Within r2SCAN+U, C-type vanadium(III) metaphosphate [Cc, #9] is found to have a first-neighbor distance r(P–O) of 1.48 Å and a first-neighbor distance r(V–O) of 1.97 Å.

Within r2SCAN, trigonal aluminum thallium sulfate [P-3m1, #164] is found to have a first-neighbor distance r(S–O) of 1.45 Å, a first-neighbor distance r(Al–O) of 1.87 Å and a first-neighbor distance r(Tl–O) of 3.03 Å.